Simulation summary

With ωB97X-D3(BJ), we obtain for the reactant complex of the gas-phase ligand exchange Ti(N(CH3)2)3Cp + Zn(C2H5)2 → Ti(N(CH3)2)2(C2H5)Cp + Zn(N(CH3)2)(C2H5) (spin multiplicity 1) a relative entropy at 298 K and 1 bar (vs. separated reactants) of -226.5 J/(mol K), a d(N–Zn) of the additional bond between the reactants of 2.37 Å, a N-Zn Mayer bond order (extra bond between the reactants) of 0.13 and a net Hirshfeld charge on the first reactant moiety of 0.24 e.
With ωB97X-D3(BJ), we obtain for the product complex of the gas-phase reaction Hf(N(CH3)2)4 + C6H5OH → Hf(OC6H5)(N(CH3)2)3 + HN(CH3)2 (singlet; second reactant: a molecular model of a phenolic hydroxyl; surface modeled: an oxidised carbon mask, or a resist) a relative entropy at 298 K and 1 bar (vs. separated reactants) of -194.3 J/(mol K) and a net Hirshfeld charge on the first reactant moiety of 0.19 e.
Calculations on the product complex of the gas-phase ligand exchange Ni(acac)2 + AlH(CH3)2 → NiH(acac) + Al(acac)(CH3)2 (triplet; acac: acetylacetonate) with ωB97X-D3(BJ) (remark: a ground state's spin is unsure) yield a relative entropy at 298 K and 1 bar (vs. separated reactants) of -194.2 J/(mol K).
With ωB97X-D3(BJ), we obtain for the reactant complex of the gas-phase ligand exchange Co(tmeda)Cl2 + AlH(CH3)2 → CoH(tmeda)Cl + Al(CH3)2Cl (quartet; tmeda: tetramethylethylenediamine) a relative entropy at 298 K and 1 bar (vs. separated reactants) of -180.6 J/(mol K), a net Hirshfeld charge on the first reactant moiety of 0.32 e and a spin density summed over the first reactant's atoms of 2.99.
Calculations on the product complex of the gas-phase ligand exchange RuHCl(CO)3 + AlH3 → RuH2(CO)3 + AlH2Cl (singlet) with ωB97X-D3(BJ) yield a relative entropy at 298 K and 1 bar (vs. separated reactants) of -159.2 J/(mol K), a d(Ru–Al) of the additional bond between the reactants of 2.47 Å, a Ru-Al Mayer bond order (extra bond between the reactants) of 0.58, a d(Ru–H) of the additional bond between the reactants of 1.76 Å, a Ru-H Mayer bond order (extra bond between the reactants) of 0.46 and a net Hirshfeld charge on the first reactant moiety of -0.01 e.
Calculations on an intermediate of the gas-phase ligand exchange Ta((CH3)3CN)(N(CH3)2)3 + Al(CH3)2Cl → Ta((CH3)3CN)(N(CH3)2)2Cl + Al(N(CH3)2)(CH3)2 (singlet spin state, old bonds retained alongside the new) with ωB97X-D3(BJ) yield a relative entropy at 298 K and 1 bar (vs. separated reactants) of -211.7 J/(mol K) and a net Hirshfeld charge on the first reactant moiety of 0.12 e.
Calculations on the product complex of the gas-phase ligand exchange SiH2(CH3)(N(CH3)2) + Al(CH3)3 → SiH(CH3)2(N(CH3)2) + AlH(CH3)2 (spin multiplicity 1) with ωB97X-D3(BJ) yield a relative entropy at 298 K and 1 bar (vs. separated reactants) of -207.1 J/(mol K), a d(N–Al) of the additional bond between the reactants of 2.06 Å, a N-Al Mayer bond order (extra bond between the reactants) of 0.45 and a net Hirshfeld charge on the first reactant moiety of 0.16 e.
Calculations on the precursor complex for the gas-phase AlH(CH₃)₂ + GeH₂ → AlH(GeH₂CH₃)(CH₃) insertion (spin multiplicity 1) with ωB97X-D3(BJ) yield a relative entropy at 298 K and 1 bar (vs. separated reactants) of -164.3 J/(mol K), a d(Al–H) of the additional bond between the reactants of 1.78 Å, an Al-H Mayer bond order (extra bond between the reactants) of 0.40, a d(H–Ge) of the additional bond between the reactants of 1.72 Å, a H-Ge Mayer bond order (extra bond between the reactants) of 0.55 and a net Hirshfeld charge on the first reactant moiety of 0.05 e.
With ωB97X-D3(BJ), we obtain for an intermediate of the gas-phase reaction MoH2Cp2 + Si(OCH3)(OSiH3)3 → MoH(OSi(OSiH3)3)Cp2 + CH4 (singlet, whose only reacting bonds are the old Mo-H and the new C-H; second reactant: a molecular model of a methoxy group; surface modeled: silica) a relative entropy at 298 K and 1 bar (vs. separated reactants) of -200.3 J/(mol K), a d(Mo–C) of the additional bond between the reactants of 2.67 Å, a Mo-C Mayer bond order (extra bond between the reactants) of 0.38 and a net Hirshfeld charge on the first reactant moiety of 0.73 e.
With ωB97X-D3(BJ), we obtain for the initial complex of GaF₃ with SiH₂I₂ on the gas-phase ligand-exchange pathway to GaF₂I + SiH₂FI (spin multiplicity 1) a relative entropy at 298 K and 1 bar (vs. separated reactants) of -150.8 J/(mol K) and a net Hirshfeld charge on the first reactant moiety of -0.31 e.
With ωB97X-D3(BJ), we obtain for the reactant complex of the gas-phase protolysis HfF4 + CH3SH → Hf(CH3S)F3 + HF (singlet) a relative entropy at 298 K and 1 bar (vs. separated reactants) of -137.2 J/(mol K) and a net Hirshfeld charge on the first reactant moiety of -0.27 e.
With ωB97X-D3(BJ), we obtain for the reactant complex of the gas-phase insertion Ti(CH3)2Cp2 + SiH2 → Ti(SiH2CH3)(CH3)Cp2 (spin multiplicity 1) a relative entropy at 298 K and 1 bar (vs. separated reactants) of -147.0 J/(mol K), a d(H–Si) of the additional bond between the reactants of 1.98 Å, a H-Si Mayer bond order (extra bond between the reactants) of 0.17 and a net Hirshfeld charge on the first reactant moiety of 0.26 e.
Calculations on an intermediate of the gas-phase ligand exchange YCp3 + AlH3 → YHCp2 + AlH2Cp (singlet, with both the old and the new bonds) with ωB97X-D3(BJ) yield a relative entropy at 298 K and 1 bar (vs. separated reactants) of -129.0 J/(mol K), a d(Y–Al) of the additional bond between the reactants of 3.37 Å, an Y-Al Mayer bond order (extra bond between the reactants) of 0.22 and a net Hirshfeld charge on the first reactant moiety of 0.20 e.
Calculations on the product complex of the gas-phase ligand exchange TiCpCl3 + AlH3 → TiHCl3 + AlH2Cp (spin multiplicity 1) with ωB97X-D3(BJ) yield a relative entropy at 298 K and 1 bar (vs. separated reactants) of -158.4 J/(mol K), a d(Ti–Al) of the additional bond between the reactants of 2.74 Å, a Ti-Al Mayer bond order (extra bond between the reactants) of 0.47, a d(Ti–H) of the additional bond between the reactants of 1.76 Å, a Ti-H Mayer bond order (extra bond between the reactants) of 0.56 and a net Hirshfeld charge on the first reactant moiety of -0.04 e.
Calculations on the product complex (PC) for the ligand exchange WO₂(C₂H₅)Cl(g) + Zn(C₂H₅)₂(g) → WO₂(C₂H₅)₂(g) + Zn(C₂H₅)Cl(g) (spin multiplicity 1) with ωB97X-D3(BJ) yield a relative entropy at 298 K and 1 bar (vs. separated reactants) of -193.8 J/(mol K), a d(O–Zn) of the additional bond between the reactants of 1.97 Å, an O-Zn Mayer bond order (extra bond between the reactants) of 0.49 and a net Hirshfeld charge on the first reactant moiety of -0.24 e.
With ωB97X-D3(BJ), we obtain for the pre-reaction adduct for gas-phase formation of Al(OSiH₂OSiH₂OH)(CH₃)₂ and CH₄ from Al(CH₃)₃ and HOSiH₂OSiH₂OH (singlet; path: direct proton transfer from the second OH; second reactant: a molecular model of a pair of neighbouring silanols; surface modeled: silica) a relative entropy at 298 K and 1 bar (vs. separated reactants) of -187.5 J/(mol K) and a net Hirshfeld charge on the first reactant moiety of -0.22 e.
Calculations on the initial complex of Mo(CH₂CHCH₂)₄ with AlCl₃ on the gas-phase ligand-exchange pathway to Mo(CH₂CHCH₂)₃Cl + Al(CH₂CHCH₂)Cl₂ (spin multiplicity 1) with ωB97X-D3(BJ) yield a relative entropy at 298 K and 1 bar (vs. separated reactants) of -155.8 J/(mol K) and a net Hirshfeld charge on the first reactant moiety of 0.36 e.
Calculations on the product complex (PC) for the ligand exchange WCl₅(g) + Al(C₂H₅)₃(g) → W(C₂H₅)Cl₄(g) + Al(C₂H₅)₂Cl(g) (2S+1 = 2) with ωB97X-D3(BJ) yield a relative entropy at 298 K and 1 bar (vs. separated reactants) of -195.0 J/(mol K), a d(W–H) of the additional bond between the reactants of 2.34 Å, a W-H Mayer bond order (extra bond between the reactants) of 0.13, a d(Cl–Al) of the additional bond between the reactants of 2.31 Å, a Cl-Al Mayer bond order (extra bond between the reactants) of 0.60 and a net Hirshfeld charge on the first reactant moiety of 0.00 e.
Calculations on the encounter complex for gas-phase formation of Re(N(CH₃)₂)Cl₄ and SiH₃Cl from ReCl₅ and SiH₃N(CH₃)₂ by ligand exchange (S = 1) with ωB97X-D3(BJ) yield a relative entropy at 298 K and 1 bar (vs. separated reactants) of -195.3 J/(mol K), a net Hirshfeld charge on the first reactant moiety of -0.17 e and a spin density summed over the first reactant's atoms of 1.97.
Calculations on the reactant complex of the gas-phase protolysis Ru(Me-amd)2(CO)2 + HN(CH3)2 → Ru(N(CH3)2)(Me-amd)(CO)2 + HMe-amd (singlet; HMe-amd: N,N'-dimethylacetamidine, Me-amd: N,N'-dimethylacetamidinate) with ωB97X-D3(BJ) yield a relative entropy at 298 K and 1 bar (vs. separated reactants) of -202.5 J/(mol K) and a net Hirshfeld charge on the first reactant moiety of -0.12 e.
Calculations on the reactant complex of the gas-phase silylation Hf(N(CH3)2)3Cp + SiH4 → Hf(N(CH3)2)2(SiH3)Cp + HN(CH3)2 (singlet) with ωB97X-D3(BJ) yield a relative entropy at 298 K and 1 bar (vs. separated reactants) of -110.9 J/(mol K) and a net Hirshfeld charge on the first reactant moiety of 0.01 e.
Calculations on the entrance-channel complex of the gas-phase NbF₅ + CH₃SH → Nb(CH₃S)F₄ + HF protolysis (spin multiplicity 1) with ωB97X-D3(BJ) yield a relative entropy at 298 K and 1 bar (vs. separated reactants) of -149.4 J/(mol K) and a net Hirshfeld charge on the first reactant moiety of -0.26 e.
Calculations on the reactant complex of the gas-phase ligand exchange Ta(CH3)F4 + Al(CH3)3 → Ta(CH3)2F3 + Al(CH3)2F (singlet) with ωB97X-D3(BJ) yield a relative entropy at 298 K and 1 bar (vs. separated reactants) of -162.9 J/(mol K) and a net Hirshfeld charge on the first reactant moiety of 0.24 e.
With ωB97X-D3(BJ), we obtain for the pre-reactive complex of the abstraction RuF₅ + GeH₃ → RuF₄ + GeH₃F in the gas phase (quintet) a relative entropy at 298 K and 1 bar (vs. separated reactants) of -137.9 J/(mol K), a d(Ru–Ge) of the additional bond between the reactants of 3.07 Å, a Ru-Ge Mayer bond order (extra bond between the reactants) of 0.24, a d(Ru–H) of the additional bond between the reactants of 1.82 Å, a Ru-H Mayer bond order (extra bond between the reactants) of 0.39 and a net Hirshfeld charge on the first reactant moiety of -0.26 e.